According to HSE06 at r²SCAN's lattice, the N_O–Hf_La pair in A-La2O3 (charge -2, at a 4-fold site of O, C1 but nearly Cs symmetry, local vibrational mode: the 2nd highest of 2, mainly a stretch of Hf-N) (remark: its lab check passed, but had no case like this; may lie within the host's longitudinal optical band) has a harmonic vibrational frequency of 576 cm-1.
At the RPBE level, 4-atom Re cluster on the Co(0001) surface (most stable flat-lying geometry) shows a shortest Re-Re distance in the cluster of 2.39 Å, a minimum distance to surface Co atoms of 2.41 Å, a sum of the Bader charges of the cluster atoms of 0.02 e, a net spin magnetization of the cluster by Hirshfeld partitioning of 0.6 Bohr magnetons and an adhesion energy from a single-point free-cluster reference at the supported geometry (positive if bound) of 9.96 eV.
At the BEEF-vdW on rev-vdW-DF2 geometries level, an ordered monolayer of the thiol C7H8S (R-SH → RS* + ½ H2, R = benzyl) on bare (100)-oriented copper surface (5.26 molecules/nm², 2 per cell) (remark: not checked against measurements) shows a substrate workfunction (WF) before SAM deposition of 4.74 eV.
At the RPBE//r²SCAN+rVV10 level, the reaction Cl* + H* → HCl (ligand's removal by adsorbed hydrogen; following HCl → Cl* + H*) on bare Al(111) facet (in-plane supercell area 1.10 nm²) (remark: not checked against measurements) shows an energy change of reaction, final state = separated products of 0.70 eV, an E_rxn, adsorbed final state, no desorption of 0.71 eV and a desorption energy of the volatile product of -0.01 eV.
At the DFT (LDA) level, rock salt Al0.75Sc0.25N with Ca on 4.17% of the cation sites and O on 4.17% of the anion sites (stress-free, one quasi-random Al34Sc12Ca2N46O2 cell) (remark: the same calculation in r2SCAN+rVV10 missed its lab check) shows an energy difference from the wurtzite phase, E − E_wurtzite of 81.8 meV per formula unit.
According to optB86b-vdW on r²SCAN geometries, sodium diffusing interstitially in CMo (space group P-6m2) (remark: not checked against measurements) has a migration barrier within the (001) plane of 0.75 eV, a migration barrier in all three dimensions of 1.42 eV and a transition-state solution energy of Na, highest saddle, vs. elemental bulk Na of 11.12 eV.
At the r²SCAN ΔSCF on r²SCAN+rVV10 geometries level, a Si atom (bonded to N and 3 C) of intact adsorbed SiMe3(NMe2) on bare (111)-oriented palladium surface (surface coverage 0.95 nm⁻²) (remark: its lab check passed, but had no case like this) shows a Si 2p3/2 core-level binding energy relative to EF (calibrated against one experimental peak) of 100.67 eV.
At the r²SCAN + T-matrix level, the Ag_Ge defect in zinc-blende GeSi (space group F-43m) (ordered model, q = -1) (remark: not checked against measurements; rough, as its electronic state depends on the k-points; the real, disordered material conducts heat much less well; sensitive to a small gap between the defect's levels) shows a lowest-lying phonon scattering resonance frequency, phase-shift derived, sharp or broad of 1.8 THz.